Simulation summary

Al<sub>6</sub>PAs<sub>3</sub>Sb<sub>2</sub> (P1), selenium replacing arsenic (site 3 of 3), 1 in 9 by SevenNet-l3i5 (machine-learned potential) → substitution energy -0.19 eV
InGaMgO4 (R3m), Pb substituting for In, 1 in 4 by PBEsol → substitution energy 2.24 eV